Computed values

RPBE predicts that NaSnP in P63mc (+1% biaxial strain in the (10-10) plane) has a volume of 28.0 Å³/atom.
PBEsol predicts that hexagonal ordered W₀.₇₅Mo₀.₂₅Te₂ in P6̄m2 ([112̄0] axis strained uniaxially by +1.2%) (remark: doubtful) has a mean electron effective mass of 0.47 m_e.